First-principles data

Formula  Space group  Functional  Mean net atomic charge of Ta from Bader analysis [e]  Mean net atomic charge of Nb from Bader analysis [e]  Mean net atomic charge of Fe from Bader analysis [e]
orthorhombic FeNb3Ta2  Cmmm, No. 65  r²SCAN  0.14  0.16  -0.77